r²SCAN predicts that monoclinic FeRh$_2$ [#8] has a plasma frequency of 4.25 eV, a rms Fermi velocity of 3.44 ×10⁵ m/s, a resistivity times mean free path of 10.3 ×10⁻¹⁶ Ω m², a lowest plasma frequency of 2.22 eV, a highest plasma frequency of 5.82 eV and a resistivity times mean free path along best axis of 5.70 ×10⁻¹⁶ Ω m².
r²SCAN predicts that trigonal Cs$_2$Bi$_2$Ga$_2$O$_7$ [#164] has a distance to the next valence band of 0.00 eV.
r²SCAN predicts that orthorhombic La$_5$Ni$_2$Al$_3$ [#63] has a states at the Fermi level per eV per atom of its element (La 5d) of 0.95, a states at the Fermi level per eV per atom of its element (La 4f) of 0.10, a states at the Fermi level per eV per atom of its element (Ni 3d) of 0.46 and a states at the Fermi level per eV per atom of its element (Al 3p) of 0.51.
r2SCAN+rVV10 shifted to the HSE06 gap predicts that rhombohedral TlSnCl$_3$ (thallium tin trichloride) [#148] has an onset of direct absorption at 1 per μm of 4.43 eV, a calculated onset above band gap of 0.21 eV, an onset of direct absorption at 10 per μm of 4.51 eV, a direct absorption at 589 nm of 0.00 per μm and an efficiency of an ideal solar cell 0.5 μm thick by direct absorption of 0.0 %.
r²SCAN predicts that tetragonal Ba$_2$MgPd$_4$Sn$_3$ [#115] has a reflectance (450 nm) of 36 %, a reflectance (550 nm) of 59 %, a reflectance (633 nm) of 58 % and a reflectance (650 nm) of 58 %.
r²SCAN gives Sr2RhHfO6 [Fm-3m, #225] a magnetisation of 0.090 T and a spin polarisation at Fermi level of -100 %.
r²SCAN gives Pt2NiSn [I4/mmm] a field gradient Vzz (Ni) of -2.62 ×10²¹ V/m², a field gradient's asymmetry (Ni) of 0.00, a quadrupole coupling size (Ni) of 10.3 MHz, a highest NQR line (Ni) of 5.13 MHz, a field gradient Vzz (Sn) of -2.88 ×10²¹ V/m² and a field gradient's asymmetry (Sn) of 0.00.
r²SCAN gives orthorhombic Gd$_7$LuO$_{12}$ [#24] a bulk modulus of 144 GPa.
r2SCAN+U predicts that tetragonal BaSr$_2$Fe$_2$O$_6$ [#139] has a net magnetic moment of 0.00 μB/atom.
r²SCAN gives tetragonal Ta$_2$W$_2$Ru [#139] a nearest neighbours (W–W) of 2.73 Å and a nearest neighbours (Ta–Ru) of 2.75 Å.
r²SCAN gives tetragonal Pt$_9$Cu$_2$Zn [#123] a states at the Fermi level of 0.75 per eV per atom.
r²SCAN predicts that rhombohedral YPd$_3$Al$_9$ [#155] has a calculated band gap of 0.00 eV.
r²SCAN predicts that tetragonal Ni$_2$Cu [#139] has a quadrupole coupling size (Cu) of 1.60 MHz and a highest NQR line (Cu) of 0.798 MHz.
r²SCAN gives hexagonal LuCuSi [#194] a field gradient Vzz (Lu) of -3.37 ×10²¹ V/m², a field gradient's asymmetry (Lu) of 0.00, a quadrupole coupling size (Lu) of 284 MHz, a highest NQR line (Lu) of 61.0 MHz, a field gradient Vzz (Cu) of 6.46 ×10²¹ V/m² and a field gradient's asymmetry (Cu) of 0.00.
r2SCAN+rVV10 gives orthorhombic RbLiNpS$_3$ [#63] a quadrupole coupling size (Li) of 0.055 MHz and a highest NQR line (Li) of 0.031 MHz.
r2SCAN+rVV10 gives tetragonal SrPdBi [#109] a states at Fermi level with spin-orbit coupling of 0.39 per eV per atom.